First-principles data

the gas-phase dissociative ionization e⁻ + WCl5(NHMe) → WCl4(NHMe)⁺ + Cl + 2 e⁻ was studied in ωB97M-V//ωB97X-D3(BJ) (remark: not checked against measurements), where its thermochemical threshold energy at 0 K equals 10.16 eV.
Within ωB97M-V//ωB97X-D3(BJ), gaseous SnI3 (name: tin triiodide) is found to have a I 5p share of the extra electron's orbital in the relaxed anion of 55 %, a Sn 5s share of the extra electron's orbital in the relaxed anion of 22 %, a Sn 5p share of the extra electron's orbital in the relaxed anion of 21 % and a root-mean-square radius of the extra electron's orbital in the relaxed anion of 2.6 Å.